{"formula": "Fe2O6SrZr", "sg": "Pmn21", "xc": "CHGNet 0.3.0 (machine-learned potential)", "remark": "not the ground state; without LO-TO splitting", "ω_max(Γ) [cm^-1]": 591}
{"formula": "Al2NP", "sg": "P-4m2", "case": "P_i⁰, simulation box of 32 atoms", "xc": "optB88-vdW", "remark": "doubtful: the average over energy may be far from the value at the Fermi level itself, and can even change the other way", "electronic DOS in a window of about ±0.4 eV centered on the Fermi energy [states/eV per atom]": 0.108}
{"formula": "Sc4Rh2CuZn", "sg": "R-3m", "case": "neutral Sc vacancy (8-fold site), 32-atom cell, from the pure elements", "xc": "r²SCAN", "formation energy E_f [eV]": 2.37}
{"formula": "BaSe3", "sg": "P21212", "case": "P substituting for Se (site 2 of 3), 1 in 24", "xc": "PET-MAD-S 1.6+D3(BJ) (machine-learned potential)", "energy of substitution [eV]": 1.50}
{"formula": "(100)-oriented Cu3Ti surface", "sg": "Pmmn", "case": "d_slab = 8.5 Å", "xc": "TM", "remark": "doubtful: it includes the strain energy of another functional's geometry", "surface energy [J m⁻²]": 2.24}
{"formula": "(100)-oriented AuRh2Zr2 surface", "sg": "P4/mbm", "case": "d_slab = 7.3 Å", "xc": "r²SCAN+SOC", "remark": "doubtful: the cells may differ in a second way, such as a distortion that only some of them made, so their differences needn't come from the stated change", "electronic DOS in a window of about ±0.2 eV centered on the Fermi energy [states/eV per atom]": 0.684}
{"formula": "(001)-oriented F6NaRe surface", "sg": "Fm-3m", "case": "d_slab = 8.4 Å", "xc": "HSE06", "remark": "doubtful: differences from other cells or methods may come from unequal k-meshes, smearings or other settings", "valence band maximum below the vacuum level [eV]": 7.61}
{"formula": "Au4Ga3Sb3", "sg": "P3m1", "case": "Ag_Au (site 3 of 4), sublattice concentration 1/12", "xc": "PBEsol", "electronic DOS in a window of about ±0.4 eV centered on the Fermi energy [states/eV per atom]": 0.362}
{"formula": "Cd3Zn2S2Te3", "sg": "R3m", "case": "(11-20) surface, 8.5 Å film", "xc": "HSE06", "mean nearest-neighbour distance [Å]": 2.538, "geometric slab thickness excluding atomic radii [Å]": 7.638, "smallest interatomic separation [Å]": 2.274}
{"formula": "InLa2Si2", "sg": "P4/mbm", "case": "La_In⁰, supercell size: 30 atoms, reference: pure elements", "xc": "rMS-RPBEl", "remark": "doubtful: it includes the strain energy of another functional's geometry", "formation energy E_f [eV]": 0.22}
{"formula": "Ir13RhTi2", "sg": "Cm", "case": "dopants on nearby sites", "xc": "optB88-vdW", "remark": "doubtful: it includes the strain energy of another functional's geometry", "energy of the pair relative to the two isolated defects [eV]": 0.011}
{"formula": "CaPb2S2SnTe2", "sg": "P2/m", "xc": "SCAN", "remark": "doubtful: it includes the strain energy of another functional's geometry", "formation energy per atom [eV atom⁻¹]": -0.77}
{"formula": "KO3Ru", "sg": "R-3m", "xc": "PBEsol", "V/N [A^3/atom]": 14.1}
{"formula": "(001)-oriented CaCs2F4 surface", "sg": "I4/mmm", "case": "d_slab = 7.4 Å", "xc": "HSE06", "computed E_g^dir [eV]": 6.872}
{"formula": "Fe2PtAu", "case": "(110) film, about 8 Å thick, with Cu for the outermost Au", "xc": "PBEsol", "WF [eV]": 4.76}
{"formula": "Ag3InMg2", "sg": "Cmmm", "case": "V_Ag⁰ (next to 6 Ag, 3 In and 5 Mg), simulation box of 36 atoms", "xc": "r²SCAN", "average displacement of first-nearest-neighbor atoms away from the defect site [Å]": -0.035, "maximum atomic displacement in the host lattice [Å]": 0.174}
{"formula": "(110)-oriented AlCo2W surface", "sg": "P4/mmm", "case": "d_slab = 9.6 Å", "xc": "WC", "electronic DOS in a window of about ±0.2 eV centered on the Fermi energy [states/eV per atom]": 0.788}
{"formula": "TlCuBiCl6", "sg": "C2", "case": "(100) surface, 13.8 Å film", "xc": "r²SCAN", "maximum local spin moment [μ_B]": 0.579}
{"formula": "NbV2Ga2", "sg": "P4/mbm", "case": "neutral Ga vacancy, 30-atom cell", "xc": "SOGGA11", "electronic DOS in a window of about ±0.4 eV centered on the Fermi energy [states/eV per atom]": 0.793}
{"formula": "(001)-oriented Cu3Pd4Sn2 surface", "sg": "C2/m", "case": "d_slab = 15.9 Å", "xc": "PBEsol", "WF [eV]": 4.52}
{"formula": "MoRu6V", "sg": "Amm2", "xc": "PBEsol", "ρ [g/cm³]": 11.56, "mean nearest-neighbour distance [Å]": 2.639, "average bond length from V to its 12 closest atoms [Å]": 2.667, "average bond length from Mo to its 12 closest atoms [Å]": 2.678}
{"formula": "(100)-oriented Br4HgTl2 surface", "sg": "C2/m", "case": "d_slab = 11.8 Å", "xc": "HSE06", "valence band maximum below the vacuum level [eV]": 6.38}
{"formula": "MgO4V2", "sg": "R3m", "case": "Au_Mg (4-fold site), sublattice concentration 1/4", "xc": "HSE06", "energy of substitution [eV]": 7.34}
{"formula": "(10-10)-oriented Br3CsIn surface", "sg": "R-3", "case": "d_slab = 9.4 Å", "xc": "HSE06", "valence band maximum below the vacuum level [eV]": 5.90}
{"formula": "Bi4U3Y", "sg": "Pm-3m", "xc": "HSE06", "V/N [A^3/atom]": 33.8}
{"formula": "AsC2Hf4Sn", "sg": "P-6m2", "case": "Sn_i⁰, supercell size: 32 atoms, reference: pure elements", "xc": "MS0", "remark": "doubtful: it includes the strain energy of another functional's geometry", "formation energy E_f [eV]": 5.18}
{"formula": "PbTi3O7", "sg": "P21/m", "case": "Sc substituting for Ti (site 3 of 3), 1 in 12", "xc": "PBEsol", "remark": "doubtful: the moment doesn't fit the electron count, so bands are partly filled on this k-mesh", "total magnetic moment per cell [μ_B]": 0.556, "maximum local spin moment [μ_B]": 0.059}
{"formula": "In3Ga2As3PSb", "sg": "Cm", "xc": "PBEsol", "formation energy per atom [eV atom⁻¹]": -0.15}
{"formula": "zincblende CdTe", "sg": "F-43m", "case": "Re_Cd, sublattice concentration 1/16", "xc": "PET-OMat-S+D3(BJ) (machine-learned potential)", "energy of substitution [eV]": 4.20}
{"formula": "Cu2SnZr", "sg": "P63/mmc", "case": "Cu_Sn⁰, supercell size: 32 atoms, reference: pure elements", "xc": "SOGGA", "remark": "doubtful: it includes the strain energy of another functional's geometry", "formation energy E_f [eV]": 0.92}
{"formula": "Cs2Ge3Te5", "sg": "C2/m", "case": "Ba substituting for Cs, 1 in 6", "xc": "r²SCAN", "lattice parameter along the a axis [Å]": 17.06, "unit cell dimension b [Å]": 4.532, "c-axis lattice parameter [Å]": 11.24, "average nearest-neighbor distance at the 11-coordinate dopant site [Å]": 3.988, "ΔV_atom/V_atom [%]": -1.890}
{"formula": "NbWMo", "sg": "C2/m", "case": "(100) surface, 7.8 Å film", "xc": "HISS+SOC", "computed electronic band gap [eV]": 0.00}